Calculated properties

compound  case  method  remark  ²H QCC (C_Q) [MHz]  electric field gradient asymmetry parameter
amorphous In-Ga-Zn oxide (In:Ga:Zn = 1:3:6)  H atom (of a hydroxyl; nearest O at 1.001 and 1.66 Å; its O has Ga at 1.87 Å (which has 4 O), Zn at 2.00 Å (4 O)) at interstitial H (charge -1; as a hydroxyl; nearest metals Ga at 2.5 Å, Zn at 2.5 Å, In at 3.0 Å, In at 3.0 Å and Ga at 3.0 Å)  HSE06 on r²SCAN geometries  such values missed their lab check, which had only other elements; a learned potential made the glass; it may ionize in a larger cell; metals trap two of the electrons, and in HSE06 such forms are almost never as stable as charge +1  0.193  0.06
a-In–Ga–Zn–O with cation ratio In:Ga:Zn = 5:1:6  H atom (neighbours Zn at 1.59 Å (which has 3 O), Zn at 1.68 Å (4 O); nearest O at 2.30 and 2.51 Å) at an O vacancy with one H 2.5 Å away (charge -1; as H on metal; the missing O was bonded to 2 In and 2 Zn; the metals nearest to the vacant site are In at 1.6 Å, In at 1.9 Å, In at 2.5 Å, Zn at 2.5 Å and Zn at 2.8 Å)  LAK on r²SCAN geometries  such values missed their lab check, which had only other elements; a learned potential made the glass; it may ionize in a larger cell; metals trap two of the electrons, and in HSE06 such forms are almost never as stable as charge +1; includes a lasting rearrangement of the glass  0.071  0.41
amorphous oxide of Ga and Zn in the atomic ratio 2:1  H atom (of a hydroxyl; nearest O at 0.974 and 2.15 Å; its O has Ga at 1.94 Å (which has 4 O), Zn at 2.11 Å (4 O), Zn at 2.14 Å (4 O)) at interstitial H (charge +1; as a hydroxyl; nearest metals Ga at 2.4 Å, Zn at 2.5 Å, Zn at 2.6 Å, Ga at 2.8 Å and Ga at 3.1 Å)  r²SCAN  such values missed their lab check, which had only other elements; a learned potential made the glass  0.274  0.01
amorphous oxide of In and Zn in the atomic ratio 1:2  H atom (neighbours Zn at 1.62 Å (which has 3 O), Zn at 1.94 Å (4 O); nearest O at 2.39 and 2.67 Å) at an O vacancy holding one H (charge -1; as H on metal; the missing O was bonded to 2 In and 2 Zn; nearest metals In at 1.9 Å, Zn at 2.1 Å, Zn at 2.1 Å, In at 2.2 Å and Zn at 3.5 Å)  HSE06 on r²SCAN geometries  such values missed their lab check, which had only other elements; a learned potential made the glass; it may ionize in a larger cell; metals trap two of the electrons, and in HSE06 such forms are almost never as stable as charge +1  0.066  0.02
amorphous In-Ga oxide (In:Ga = 2:1)  H atom (neighbours Ga at 1.57 Å (which has 3 O), In at 2.07 Å (5 O); nearest O at 2.52 and 2.52 Å) at interstitial H (charge -1; as H on metal; nearest metals Ga at 1.6 Å, In at 2.1 Å, In at 2.6 Å, In at 3.2 Å and In at 3.5 Å)  LAK on r²SCAN geometries  such values missed their lab check, which had only other elements; a learned potential made the glass; usually not the lowest form at this charge  0.085  0.19
amorphous oxide of In and Ga in the atomic ratio 1:5  H atom (neighbours Ga at 1.62 Å (which has 4 O), Ga at 1.89 Å (4 O); nearest O at 2.48 and 2.63 Å) at an O vacancy with one H 3.2 Å away (charge -1; as H on metal; the missing O was bonded to 3 Ga; the metals nearest to the vacant site are Ga at 1.6 Å, In at 1.8 Å, Ga at 2.1 Å, Ga at 3.1 Å and Ga at 3.4 Å)  HSE06 on r²SCAN geometries  such values missed their lab check, which had only other elements; a learned potential made the glass; metals trap two of the electrons, and in HSE06 such forms are almost never as stable as charge +1  0.093  0.04
amorphous oxide of In and Zn in the atomic ratio 1:1  H atom (of a hydroxyl; nearest O at 0.974 and 2.14 Å; its O has Zn at 2.04 Å (which has 4 O), Zn at 2.12 Å (4 O), In at 2.36 Å (5 O)) at interstitial H (charge -1; as a hydroxyl; nearest metals Zn at 2.3 Å, Zn at 2.5 Å, In at 2.8 Å, Zn at 3.3 Å and In at 3.3 Å)  r²SCAN  such values missed their lab check, which had only other elements; a learned potential made the glass; it may ionize in a larger cell; metals trap two of the electrons, and in HSE06 such forms are almost never as stable as charge +1  0.279  0.05
amorphous-phase Ga2O3  H atom (neighbours Ga at 1.60 Å (which has 3 O), Ga at 2.05 Å (5 O); nearest O at 2.58 and 2.64 Å) at interstitial H (charge -1; as H on metal; nearest metals Ga at 1.6 Å, Ga at 2.0 Å, Ga at 3.1 Å, Ga at 3.6 Å and Ga at 3.6 Å)  r²SCAN  such values missed their lab check, which had only other elements; a learned potential made the glass; usually not the lowest form at this charge  0.057  0.43
a-In–Ga–Zn–O with cation ratio In:Ga:Zn = 1:2:1  H atom (neighbours Zn at 1.64 Å (which has 4 O), In at 2.00 Å (4 O); nearest O at 2.63 and 2.73 Å) at an O vacancy holding one H (charge -1; as H on metal; the missing O was bonded to 1 In, 1 Ga and 1 Zn; nearest metals Ga at 1.6 Å, Zn at 1.7 Å, In at 2.5 Å, Zn at 3.2 Å and Ga at 3.2 Å)  HSE06 on r²SCAN geometries  such values missed their lab check, which had only other elements; a learned potential made the glass; metals trap two of the electrons, and in HSE06 such forms are almost never as stable as charge +1  0.049  0.60
amorphous oxide of Ga and Zn in the atomic ratio 1:5  H atom (neighbours Zn at 1.54 Å (which has 3 O), Zn at 2.02 Å (4 O); nearest O at 2.48 and 2.58 Å) at interstitial H (charge -1; as H on metal; nearest metals Zn at 1.5 Å, Zn at 2.0 Å, Zn at 2.7 Å, Zn at 2.8 Å and Zn at 3.0 Å)  LAK on r²SCAN geometries  such values missed their lab check, which had only other elements; a learned potential made the glass; usually not the lowest form at this charge  0.084  0.01
amorphous In2O3  H atom (of a hydroxyl; nearest O at 0.977 and 2.32 Å; its O has In at 2.32 Å (which has 6 O), In at 2.32 Å (5 O), In at 2.38 Å (5 O)) at an O vacancy holding two H (charge +2; as one H on metal and a hydroxyl; the missing O was bonded to 4 In; nearest metals In at 2.1 Å, In at 2.1 Å, In at 2.4 Å, In at 2.6 Å and In at 3.5 Å)  LAK on r²SCAN geometries  such values missed their lab check, which had only other elements; a learned potential made the glass  0.268  0.05
amorphous Ga-Zn oxide (Ga:Zn = 5:1)  H atom (of a hydroxyl; nearest O at 0.997 and 1.71 Å; its O has Ga at 1.86 Å (which has 5 O), Ga at 1.94 Å (5 O)) at interstitial H (charge +1; as a hydroxyl; nearest metals Ga at 2.3 Å, Ga at 2.3 Å, Ga at 2.5 Å, Ga at 3.3 Å and Ga at 3.3 Å)  r²SCAN  such values missed their lab check, which had only other elements; a learned potential made the glass  0.198  0.19
amorphous oxide of In and Zn in the atomic ratio 5:1  H atom (neighbours In at 1.91 Å (which has 5 O), In at 1.94 Å (5 O); nearest O at 2.67 and 2.80 Å) at interstitial H (charge -1; as H on metal; nearest metals In at 1.9 Å, In at 1.9 Å, In at 3.2 Å, In at 3.2 Å and In at 3.5 Å)  HSE06 on r²SCAN geometries  such values missed their lab check, which had only other elements; a learned potential made the glass; usually not the lowest form at this charge; includes a lasting rearrangement of the glass  0.059  0.18
a-In–Ga–Zn–O with cation ratio In:Ga:Zn = 1:1:4  H atom (neighbours Zn at 1.67 Å (which has 3 O), Zn at 1.67 Å (3 O); nearest O at 2.64 and 2.73 Å) at an O vacancy holding two H (charge 0; as two H on metals; the missing O was bonded to 2 In and 2 Zn; nearest metals In at 2.0 Å, Zn at 2.1 Å, Zn at 2.2 Å, In at 2.9 Å and Ga at 3.1 Å)  HSE06 on r²SCAN geometries  such values missed their lab check, which had only other elements; a learned potential made the glass  0.074  0.30
amorphous In-Ga-Zn oxide (In:Ga:Zn = 3:1:1)  H atom (neighbours Ga at 1.59 Å (which has 3 O), In at 2.32 Å (5 O); nearest O at 2.34 and 2.69 Å) at an O vacancy holding one H (charge +1; as H on metal; the missing O was bonded to 2 In, 1 Ga and 1 Zn; nearest metals Ga at 1.8 Å, Zn at 2.3 Å, In at 2.6 Å, In at 2.9 Å and In at 3.1 Å)  LAK on r²SCAN geometries  such values missed their lab check, which had only other elements; a learned potential made the glass  0.061  0.23
amorphous oxide of In and Ga in the atomic ratio 1:2  H atom (neighbours Ga at 1.64 Å (which has 4 O), In at 1.96 Å (4 O); nearest O at 2.54 and 2.55 Å) at an O vacancy holding one H (charge +1; as H on metal; the missing O was bonded to 1 In and 2 Ga; nearest metals Ga at 1.9 Å, In at 2.2 Å, Ga at 2.3 Å, Ga at 3.1 Å and Ga at 3.7 Å)  HSE06 on r²SCAN geometries  such values missed their lab check, which had only other elements; a learned potential made the glass  0.094  0.01
a-In–Ga–Zn–O with cation ratio In:Ga:Zn = 1:4:1  H atom (neighbours Ga at 1.64 Å (which has 4 O), Ga at 1.92 Å (4 O); nearest O at 2.30 and 2.46 Å) at an O vacancy holding one H (charge -1; as H on metal; the missing O was bonded to 1 In and 2 Ga; nearest metals In at 1.8 Å, Ga at 1.8 Å, Ga at 2.4 Å, Ga at 3.2 Å and Ga at 3.3 Å)  LAK on r²SCAN geometries  such values missed their lab check, which had only other elements; a learned potential made the glass; metals trap two of the electrons, and in HSE06 such forms are almost never as stable as charge +1  0.058  0.43
amorphous oxide of Ga and Zn in the atomic ratio 1:2  H atom (neighbours Zn at 1.58 Å (which has 3 O), Zn at 1.96 Å (4 O); nearest O at 2.61 and 2.62 Å) at interstitial H (charge -1; as H on metal; nearest metals Zn at 1.6 Å, Zn at 2.0 Å, Zn at 2.7 Å, Zn at 2.9 Å and Zn at 3.0 Å)  LAK on r²SCAN geometries  such values missed their lab check, which had only other elements; a learned potential made the glass; usually not the lowest form at this charge; includes a lasting rearrangement of the glass  0.058  0.43
amorphous oxide of Ga and Zn in the atomic ratio 1:1  H atom (neighbours Zn at 1.64 Å (which has 3 O), Ga at 1.79 Å (2 O); nearest O at 2.63 and 2.65 Å) at an O vacancy holding one H (charge -1; as H on metal; the missing O was bonded to 2 Ga and 1 Zn; nearest metals Ga at 1.4 Å, Ga at 2.0 Å, Zn at 2.0 Å, Ga at 3.3 Å and Ga at 3.5 Å)  HSE06 on r²SCAN geometries  such values missed their lab check, which had only other elements; a learned potential made the glass; metals trap two of the electrons; includes a lasting rearrangement of the glass  0.070  0.34
a-In–Ga–Zn–O with cation ratio In:Ga:Zn = 5:1:3  H atom (of a hydroxyl; nearest O at 0.992 and 1.78 Å; its O has In at 2.21 Å (which has 6 O), In at 2.24 Å (5 O), In at 2.37 Å (6 O)) at interstitial H (charge +1; as a hydroxyl; nearest metals Ga at 2.5 Å, In at 2.6 Å, In at 2.6 Å, In at 2.9 Å and In at 3.1 Å)  HSE06 on r²SCAN geometries  such values missed their lab check, which had only other elements; a learned potential made the glass  0.217  0.04
amorphous InGaZnO4  H atom (neighbours Zn at 1.64 Å (which has 3 O), In at 2.08 Å (6 O); nearest O at 2.41 and 2.65 Å) at an O vacancy with one H 4.2 Å away (charge -1; as H on metal; the missing O was bonded to 2 In, 1 Ga and 1 Zn; the metals nearest to the vacant site are In at 1.6 Å, In at 2.0 Å, Zn at 2.2 Å, Ga at 3.3 Å and Ga at 3.4 Å)  LAK on r²SCAN geometries  such values missed their lab check, which had only other elements; a learned potential made the glass; metals trap two of the electrons, and in HSE06 such forms are almost never as stable as charge +1  0.074  0.07
a-In–Ga–Zn–O with cation ratio In:Ga:Zn = 2:1:3  H atom (neighbours Ga at 1.55 Å (which has 3 O), Zn at 1.97 Å (4 O); nearest O at 2.46 and 2.68 Å) at an O vacancy with one H 2.2 Å away (charge -1; as H on metal; the missing O was bonded to 1 Ga and 2 Zn; the metals nearest to the vacant site are In at 1.6 Å, In at 1.8 Å, Ga at 2.5 Å, Zn at 2.6 Å and Zn at 3.2 Å)  r²SCAN  such values missed their lab check, which had only other elements; a learned potential made the glass; the structure isn't a minimum in HSE06; metals trap two of the electrons, and in HSE06 such forms are almost never as stable as charge +1; includes a lasting rearrangement of the glass  0.090  0.10
a-In–Ga–Zn–O with cation ratio In:Ga:Zn = 3:2:1  H atom (neighbours Ga at 1.62 Å (which has 4 O), In at 2.19 Å (5 O); nearest O at 2.51 and 2.52 Å) at an O vacancy holding one H (charge -1; as H on metal; the missing O was bonded to 2 In and 1 Ga; nearest metals Ga at 1.9 Å, In at 2.3 Å, In at 2.3 Å, In at 3.3 Å and In at 3.5 Å)  HSE06 on r²SCAN geometries  such values missed their lab check, which had only other elements; a learned potential made the glass; it may ionize in a larger cell; metals trap two of the electrons, and in HSE06 such forms are almost never as stable as charge +1  0.055  0.57
amorphous oxide of In and Ga in the atomic ratio 1:1  H atom (of a hydroxyl; nearest O at 1.004 and 1.64 Å; its O has Ga at 1.94 Å (which has 4 O), In at 2.28 Å (6 O), In at 2.40 Å (4 O)) at interstitial H (charge -1; as a hydroxyl; nearest metals Ga at 2.3 Å, Ga at 2.6 Å, In at 2.6 Å, Ga at 2.6 Å and In at 2.7 Å)  r²SCAN  such values missed their lab check, which had only other elements; a learned potential made the glass; metals trap two of the electrons, and in HSE06 such forms are almost never as stable as charge +1; includes a lasting rearrangement of the glass  0.180  0.07